Simulation summary

Task: estimate the optB88-vdW//rev-vdW-DF2 result for N2 adsorbed on Ir(111) precovered with 1.9 (Cp) per nm² (1.61 nm² cell) (remark: the same calculation in rev-vdW-DF2 missed its lab check on clean surfaces; the layer has a lower arrangement that the search missed).
Answer: Ead (negative = bound) -0.59 eV

Q: What does RPBE-D3//r2SCAN+rVV10 give for Ti(OiPr)4 adsorbed on bare wurtzite ZnO(10-10) (coverage 0.54 per nm², intact) (remark: not checked against measurements)?
A: The energy of adsorption, negative when adsorption is favorable is -3.31 eV.

Q: What does rev-vdW-DF2 give for adsorbed SiH4 on the silicon-terminated (10-12) surface of NbSi2 already bearing 3.9 N(CH3)2 per square nanometer (1.53 nm² cell) (remark: this method missed its lab check on clean surfaces; the layer rearranges into a higher form than its reference, and a lower one may exist; it may split as it lands)?
A: The Ead (negative = bound) is -0.30 eV.

Task: estimate the RPBE//rev-vdW-DF2 result for SiH2I2 on Si-terminated CoSi2(111) pre-covered with 3.4 EtCp nm⁻² (1.49 nm² cell) (remark: the same calculation in rev-vdW-DF2 missed its lab check on clean surfaces; the layer has a lower arrangement that the search missed).
Answer: Ead (negative = bound) 0.32 eV